{"formula": "gaseous CuH(vtms)", "case": "name: hydrido(vinyltrimethylsilane)copper", "xc": "binary-encounter-Bethe (BEB) theory on G0W0 levels//ωB97X-D3(BJ)", "remark": "not checked against measurements", "total electron-impact ionization cross section at 70 eV [Å²]": 21.5, "total electron-impact ionization cross section at 100 eV [Å²]": 21.2, "total electron-impact ionization cross section at 200 eV [Å²]": 17.6, "total electron-impact ionization cross section at 500 eV [Å²]": 10.9, "total electron-impact ionization cross section at 1000 eV [Å²]": 6.81}
{"formula": "gaseous PtCl2(PMe3)", "case": "name: dichloro(trimethylphosphine)platinum", "xc": "binary-encounter-Bethe (BEB) theory on Hartree-Fock orbitals with an ωB97M-V threshold", "remark": "not checked against measurements", "total electron-impact ionization cross section at 70 eV [Å²]": 23.6, "total electron-impact ionization cross section at 100 eV [Å²]": 22.9, "total electron-impact ionization cross section at 200 eV [Å²]": 18.1, "total electron-impact ionization cross section at 500 eV [Å²]": 10.6, "total electron-impact ionization cross section at 1000 eV [Å²]": 6.41}
{"formula": "gaseous NbCl4(NEtMe)", "case": "name: tetrachloro(ethylmethylamido)niobium", "xc": "binary-encounter-Bethe (BEB) theory on Hartree-Fock orbitals with an ωB97M-V threshold", "remark": "not checked against measurements", "total electron-impact ionization cross section at 70 eV [Å²]": 25.2, "total electron-impact ionization cross section at 100 eV [Å²]": 24.6, "total electron-impact ionization cross section at 200 eV [Å²]": 19.5, "total electron-impact ionization cross section at 500 eV [Å²]": 11.4, "total electron-impact ionization cross section at 1000 eV [Å²]": 6.88}
{"formula": "gaseous InCl2(NEtMe)", "case": "name: dichloro(ethylmethylamido)indium", "xc": "binary-encounter-Bethe (BEB) theory on G0W0 levels//ωB97X-D3(BJ)", "remark": "not checked against measurements", "total electron-impact ionization cross section at 70 eV [Å²]": 22.0, "total electron-impact ionization cross section at 100 eV [Å²]": 21.4, "total electron-impact ionization cross section at 200 eV [Å²]": 17.0, "total electron-impact ionization cross section at 500 eV [Å²]": 10.1, "total electron-impact ionization cross section at 1000 eV [Å²]": 6.14}
{"formula": "gaseous Mg(SH)2", "case": "name: bis(sulfanyl)magnesium", "xc": "binary-encounter-Bethe (BEB) theory on G0W0 levels//ωB97X-D3(BJ)", "remark": "not checked against measurements", "total electron-impact ionization cross section at 70 eV [Å²]": 11.6, "total electron-impact ionization cross section at 100 eV [Å²]": 10.6, "total electron-impact ionization cross section at 200 eV [Å²]": 7.71, "total electron-impact ionization cross section at 500 eV [Å²]": 4.22, "total electron-impact ionization cross section at 1000 eV [Å²]": 2.48}
{"formula": "gaseous SiCl2(NH3)", "case": "name: amminedichlorosilicon", "xc": "binary-encounter-Bethe (BEB) theory on G0W0 levels//ωB97X-D3(BJ)", "remark": "not checked against measurements", "total electron-impact ionization cross section at 70 eV [Å²]": 14.2, "total electron-impact ionization cross section at 100 eV [Å²]": 13.4, "total electron-impact ionization cross section at 200 eV [Å²]": 10.1, "total electron-impact ionization cross section at 500 eV [Å²]": 5.73, "total electron-impact ionization cross section at 1000 eV [Å²]": 3.42}
{"formula": "gaseous Si(OMe)3(StBu)", "case": "name: (tert-butanethiolato)trimethoxysilane", "xc": "binary-encounter-Bethe (BEB) theory on G0W0 levels//ωB97X-D3(BJ)", "remark": "not checked against measurements", "total electron-impact ionization cross section at 70 eV [Å²]": 32.8, "total electron-impact ionization cross section at 100 eV [Å²]": 32.0, "total electron-impact ionization cross section at 200 eV [Å²]": 25.5, "total electron-impact ionization cross section at 500 eV [Å²]": 15.0, "total electron-impact ionization cross section at 1000 eV [Å²]": 9.11}
{"formula": "gaseous TaClBr", "case": "name: bromochlorotantalum", "xc": "binary-encounter-Bethe (BEB) theory on G0W0 levels//ωB97X-D3(BJ)", "remark": "not checked against measurements; a ground state's spin is unsure", "total electron-impact ionization cross section at 70 eV [Å²]": 13.4, "total electron-impact ionization cross section at 100 eV [Å²]": 12.5, "total electron-impact ionization cross section at 200 eV [Å²]": 9.47, "total electron-impact ionization cross section at 500 eV [Å²]": 5.36, "total electron-impact ionization cross section at 1000 eV [Å²]": 3.20}
{"formula": "gaseous Ag(OH)", "case": "name: hydroxosilver", "xc": "binary-encounter-Bethe (BEB) theory on G0W0 levels//ωB97X-D3(BJ)", "remark": "not checked against measurements", "total electron-impact ionization cross section at 70 eV [Å²]": 8.39, "total electron-impact ionization cross section at 100 eV [Å²]": 8.44, "total electron-impact ionization cross section at 200 eV [Å²]": 7.19, "total electron-impact ionization cross section at 500 eV [Å²]": 4.51, "total electron-impact ionization cross section at 1000 eV [Å²]": 2.81}
{"formula": "gaseous GeF2(NH2)", "case": "name: amidodifluorogermanium", "xc": "binary-encounter-Bethe (BEB) theory on G0W0 levels//ωB97X-D3(BJ)", "remark": "not checked against measurements", "total electron-impact ionization cross section at 70 eV [Å²]": 7.72, "total electron-impact ionization cross section at 100 eV [Å²]": 7.89, "total electron-impact ionization cross section at 200 eV [Å²]": 6.76, "total electron-impact ionization cross section at 500 eV [Å²]": 4.23, "total electron-impact ionization cross section at 1000 eV [Å²]": 2.63}
{"formula": "gaseous SiMe3(OiPr)", "case": "name: isopropoxytrimethylsilane", "xc": "binary-encounter-Bethe (BEB) theory on G0W0 levels//ωB97X-D3(BJ)", "remark": "not checked against measurements", "total electron-impact ionization cross section at 70 eV [Å²]": 23.3, "total electron-impact ionization cross section at 100 eV [Å²]": 22.6, "total electron-impact ionization cross section at 200 eV [Å²]": 17.8, "total electron-impact ionization cross section at 500 eV [Å²]": 10.4, "total electron-impact ionization cross section at 1000 eV [Å²]": 6.28}
{"formula": "gaseous Mn(SiH3)(CO)4", "case": "name: tetracarbonyl(silyl)manganese", "xc": "binary-encounter-Bethe (BEB) theory on G0W0 levels//ωB97X-D3(BJ)", "remark": "not checked against measurements", "total electron-impact ionization cross section at 70 eV [Å²]": 19.9, "total electron-impact ionization cross section at 100 eV [Å²]": 20.1, "total electron-impact ionization cross section at 200 eV [Å²]": 17.0, "total electron-impact ionization cross section at 500 eV [Å²]": 10.6, "total electron-impact ionization cross section at 1000 eV [Å²]": 6.57}